Calculated properties

formula  space group  case  method  remark  result
vacancy-ordered double perovskite Cs₂TeCl₆  -  -0.8% uniaxial strain along [110]  DFT-PBE  doubtful  hole effective mass mh* harmonically averaged over directions 2.635 m_e
GaAlP2  Cm  +2.4% uniaxial strain along [010]  DFT-PBEsol  -  hole effective mass mh* harmonically averaged over directions 0.343 m_e; E_strain 4.578 meV atom⁻¹; uniaxial stress (+ tensile, − compressive) 2.984 GPa
Zr₂TiGeO₈  Cm  +3% biaxial strain in the (100) plane, other dimensions held  DFT-PBEsol  doubtful  hole effective mass mh* harmonically averaged over directions 6.902 m_e
LiInHf2O6  Pmm2  -  PW91  doubtful  hole effective mass mh* harmonically averaged over directions 2.027 m_e
K5AgTe3  P-62m  -  DFT-PBEsol  doubtful  hole effective mass mh* harmonically averaged over directions 3.405 m_e
cubic SrSnO3  Pm-3m  at 4 GPa  DFT-PBEsol  doubtful  hole effective mass mh* harmonically averaged over directions 0.969 m_e
monoclinic HfO₂  P2₁/c  +2.4% biaxial strain in the (001) plane  DFT-r2SCAN  doubtful  hole effective mass mh* harmonically averaged over directions 2.445 m_e; E_strain 17.43 meV atom⁻¹
CdSnO₃  R32  on the lattice of ZnSnO3  DFT-PBEsol  -  hole effective mass mh* harmonically averaged over directions 1.285 m_e
AgTlTeO₃  Iba2  +3.38% shear strain between [100] and [010]  rev-vdW-DF2  -  hole effective mass mh* harmonically averaged over directions 4.362 m_e; E_strain 0.494 meV atom⁻¹; shear stress σs 0.262 GPa
In₃AlN₄  Pc  -  DFT-PBEsol  -  hole effective mass mh* harmonically averaged over directions 0.248 m_e
Hf₂Ti₃O₁₀  R3̄m  -  DFT-PBE  -  hole effective mass mh* harmonically averaged over directions 0.701 m_e
Li₃Bi  Fm3̄m  at 2 GPa  DFT-PBEsol  -  hole effective mass mh* harmonically averaged over directions 0.212 m_e